First-principles data

compound	system	method	remark	result
Cu native-oxide surrogate, Cu2O(100) with 5.6 bridging OH per square nanometer	reaction C2H5O* + H2 → EtOH + H* at a full inhibitor layer of ethanol (bound by EtOH + OH* → C2H5O* + H2O; 5.6 per nm²), supercell area 1.43 nm², p_gas = 10 Pa	transition-state theory on optB88-vdW//r2SCAN+rVV10	r2SCAN+rVV10 missed its lab check on layers' densities and losses	log10(r_net / s⁻¹) per site at 150 °C, competing reactions neglected -12.2; log10(r_net / s⁻¹) per site at 250 °C, competing reactions neglected -9.3; log10(r_net / s⁻¹) per site at 350 °C, competing reactions neglected -7.4; log10(r_net / s⁻¹) per site at 450 °C, competing reactions neglected -6.0
clean (110) surface of InAs	reaction Bi (adatom) + As (top layer) → Bi (top layer) + As (adatom) (an adatom's exchange into the top layer), 1.57 nm² supercell	transition-state theory on r2SCAN+rVV10	not checked against measurements; a lower path may exist	log k (base 10, s⁻¹), 400 °C 3.6; log k (base 10, s⁻¹), 550 °C 5.2; log k (base 10, s⁻¹), 700 °C 6.3